DFT results

We ran r2SCAN+rVV10 on Ac2SbAs in R-3m and found that its bulk modulus B_0 is 59 GPa.
We ran r2SCAN on a (112)-oriented Li4Sr2CaSi2N6 surface in C2/m and found that its specific surface energy is 0.91 J/m².
When CaCdFeGaO5 in P212121 is calculated with r2SCAN, the formation enthalpy is -2.06 eV atom⁻¹.
When CoSbSe in Pmn21 is calculated with r2SCAN+D3, the atomic volume is 18.2 Å3/atom.
We ran r2SCAN+rVV10 on Na2Zr8N9 (sodium zirconium nitride) in R-3m and found that its total magnetic moment per atom is 0.00 Bohr magnetons per atom.
When K2Ba4C12H7 in P-3m1 is calculated with r2SCAN+rVV10, the crystal density is 3.44 g/cm³, the decomposition energy ΔE_d (compound minus competing phases) is 21 meV per atom, the cohesive energy is 5.08 eV atom⁻¹ and the DOS at the Fermi level is 0.13 per eV per atom.
We ran HSE06 on HgScInSnS6 in I41md and found that its calculated minimum direct band gap is 1.99 eV.
We ran HSE06 with spin-orbit coupling where it matters, averaged at 300 K on ZnGa2P2S in Pmn21 (carriers: holes) and found that its average hole effective mass (HSE06) is 0.34 mₑ.